First-principles data

ordered Mg0.25Cd0.25Zn0.5S [P3m1], uniaxial strain ε = +3% along [0001]; GGA-PBEsol; mean transverse normal strain: -0.850 %
NiAs-type molybdenum mononitride [P6_3/mmc], uniaxial strain ε = +1% along [1-100]; DFT-LDA; mean transverse normal strain: -0.246 %
LuFeO3 [P63cm], -1.6% uniaxial strain along [0001]; GGA-PBE; mean transverse normal strain: 0.576 %
Hf2Si2PI [P4mm], -1% uniaxial strain along [001]; GGA-PBEsol; mean transverse normal strain: 0.180 %
Zr2CN [R-3m], uniaxial strain ε = -0.75% along [11-20]; GGA-PBEsol; mean transverse normal strain: 0.167 %
InGaAlSb3 [P3m1], uniaxial strain ε = +1.2% along [11-20]; GGA-PBEsol; mean transverse normal strain: -0.359 %
TiHfCN [R-3m], uniaxial strain ε = +2% along [11-20]; GGA-PBEsol; mean transverse normal strain: -0.423 %
GaAlN2 [P3m1], -0.75% uniaxial strain along [11-20]; DFT-LDA; mean transverse normal strain: 0.186 %
WC-type NbN [P-6m2], -0.5% uniaxial strain along [0001]; DFT-LDA; mean transverse normal strain: 0.093 %
CuCo2O4 [R3m], +1% uniaxial strain along [0001]; GGA-PBEsol; mean transverse normal strain: -0.339 %
NbSiC2 [P3m1], -1% uniaxial strain along [11-20]; GGA-PBEsol; mean transverse normal strain: 0.245 %
NiFe [R-3m], uniaxial strain ε = +1% along [0001]; GGA-PBEsol; mean transverse normal strain: -0.203 %
lead hafnate [P4mm], uniaxial strain ε = -0.8% along [001]; GGA-PBEsol; mean transverse normal strain: 0.226 %
TaPbSe2 [P-6m2], uniaxial strain ε = -3% along [11-20]; GGA-PBEsol; mean transverse normal strain: 0.630 %
LaCrGe3 [P6_3/mmc], uniaxial strain ε = -1.5% along [11-20]; GGA-PBE; mean transverse normal strain: 0.352 %
ZrMoN2 [P-3m1], uniaxial strain ε = -2% along [0001]; GGA-PBEsol; mean transverse normal strain: 0.612 %
ZrTaSnSe6 [P3m1], uniaxial strain ε = -0.5% along [11-20]; r2SCAN+D3(BJ); mean transverse normal strain: 0.113 %
Hf2TaS5Se [P3m1], uniaxial strain ε = +2% along [1-100]; PBE+D3(BJ); mean transverse normal strain: -0.342 %
ordered BaZr0.5Ti0.5O3 [P4/mmm], uniaxial strain ε = +2% along [001]; r²SCAN; mean transverse normal strain: -0.451 %
TiVI6 [P-31m], +1% uniaxial strain along [0001]; PBE+D3(BJ); mean transverse normal strain: -0.143 %
hexagonal tungsten trioxide [P6/mmm], uniaxial strain ε = -1.6% along [0001]; GGA-PBEsol; mean transverse normal strain: 0.112 %
AuCuSn2 [P-3m1], uniaxial strain ε = -3.6% along [0001]; GGA-PBEsol; mean transverse normal strain: 1.051 %
Pb3HgMgTe5 [R3m], uniaxial strain ε = +1.6% along [0001]; GGA-PBE; mean transverse normal strain: -0.539 %
Ba2S3 [I4_1md], uniaxial strain ε = +1.5% along [001]; GGA-PBEsol; mean transverse normal strain: -0.606 %